{"formula": "ordered AlP0.5As0.25Sb0.25", "sg": "Cm", "case": "-1.5% [010] uniaxial strain", "xc": "PBE", "hole mass (harmonic mean over directions) [m_e]": 0.256, "energy relative to the unstrained cell [meV/atom]": 1.807, "uniaxial stress, positive in tension [GPa]": -1.616}
{"formula": "In2AlGaO6", "sg": "Cm", "xc": "PBEsol", "remark": "doubtful", "hole mass (harmonic mean over directions) [m_e]": 8.751}
{"formula": "ScGa2BN4", "sg": "Pm", "xc": "vdW-DF", "remark": "doubtful", "hole mass (harmonic mean over directions) [m_e]": 0.833}
{"formula": "ordered MgS0.5Se0.5", "sg": "Cm", "xc": "PBEsol", "hole mass (harmonic mean over directions) [m_e]": 0.679}
{"formula": "ordered MgTe0.25Se0.25S0.5", "sg": "Cm", "xc": "PW91", "remark": "doubtful", "hole mass (harmonic mean over directions) [m_e]": 0.656}
{"formula": "Ga4AlP4As", "sg": "Imm2", "case": "+1.6% biaxial strain in the (001) plane", "xc": "PW91", "hole mass (harmonic mean over directions) [m_e]": 0.212}
{"formula": "zirconium(IV) selenide (ZrSe2)", "sg": "Pca2_1", "xc": "PBEsol", "hole mass (harmonic mean over directions) [m_e]": 0.268}
{"formula": "CdIn2S4", "sg": "Fd-3m", "xc": "PBEsol", "hole mass (harmonic mean over directions) [m_e]": 0.932, "observed": "hole mass 0.3 m_e"}
{"formula": "ordered Cd0.25Zn0.75S", "sg": "P3m1", "xc": "mBJ", "hole mass (harmonic mean over directions) [m_e]": 0.855}
{"formula": "Be3HgS2Se2", "sg": "Pmm2", "case": "ε_biax = +2% in the (010) plane, all other strains zero", "xc": "PBEsol", "hole mass (harmonic mean over directions) [m_e]": 0.645, "energy relative to the unstrained cell [meV/atom]": 7.800, "mean in-plane stress, positive in tension [GPa]": 3.532}
{"formula": "Ca2ZrTiO6", "sg": "Amm2", "xc": "PBE", "hole mass (harmonic mean over directions) [m_e]": 1.711}
{"formula": "SnTiCa2O6", "sg": "Pmm2", "case": "at 16 GPa", "xc": "PBEsol", "remark": "doubtful", "hole mass (harmonic mean over directions) [m_e]": 1.880}
{"formula": "ZrTi3O8", "sg": "Cmmm", "xc": "vdW-DF", "hole mass (harmonic mean over directions) [m_e]": 2.533}
{"formula": "ordered Ga0.6Al0.4Sb", "sg": "I-4m2", "xc": "PBE", "remark": "doubtful: the gap is so narrow that the bands may be inverted", "hole mass (harmonic mean over directions) [m_e]": 0.053}
{"formula": "calcite (calcium carbonate)", "case": "+1.6% (0001) biaxial strain", "xc": "r2SCAN", "hole mass (harmonic mean over directions) [m_e]": 2.768, "energy relative to the unstrained cell [meV/atom]": 2.543, "mean in-plane stress, positive in tension [GPa]": 2.227}
{"formula": "Sn2Li2O5", "sg": "Ccc2", "case": "+1.5% axial strain along [010] at fixed cross-section", "xc": "PBE+D3(BJ)", "hole mass (harmonic mean over directions) [m_e]": 3.337}
{"formula": "h-boron nitride", "sg": "P6_3/mmc", "xc": "rev-vdW-DF2", "remark": "doubtful", "hole mass (harmonic mean over directions) [m_e]": 1.145}
{"formula": "Al4CdO7", "sg": "C2/c", "case": "-1.2% [100] uniaxial strain", "xc": "PBEsol", "remark": "doubtful", "hole mass (harmonic mean over directions) [m_e]": 1.593}
{"formula": "Mg3SSeTe", "sg": "P3m1", "xc": "PBE", "hole mass (harmonic mean over directions) [m_e]": 0.519}
{"formula": "NbVO5", "sg": "Pm", "case": "+0.8% (001) biaxial strain", "xc": "PBEsol", "hole mass (harmonic mean over directions) [m_e]": 2.045, "energy relative to the unstrained cell [meV/atom]": 1.050, "mean in-plane stress, positive in tension [GPa]": 1.984}
{"formula": "ordered ZnS0.6Se0.2Te0.2", "sg": "Imm2", "case": "-0.5% (001) biaxial strain", "xc": "PBEsol", "remark": "doubtful", "hole mass (harmonic mean over directions) [m_e]": 0.460}
{"formula": "elpasolite InKCs2F6", "xc": "mBJ", "remark": "doubtful: the k-points may have missed a band edge, or a crossing of bands", "hole mass (harmonic mean over directions) [m_e]": 4.111}
{"formula": "ordered Sc0.25Ga0.25Al0.5N", "sg": "Pm", "case": "+5.4% shear deformation between [001] and [010]", "xc": "PBE", "remark": "doubtful", "hole mass (harmonic mean over directions) [m_e]": 2.551}
{"formula": "Al4Se3S", "sg": "P-6m2", "xc": "PBE+D3(BJ)", "hole mass (harmonic mean over directions) [m_e]": 0.473}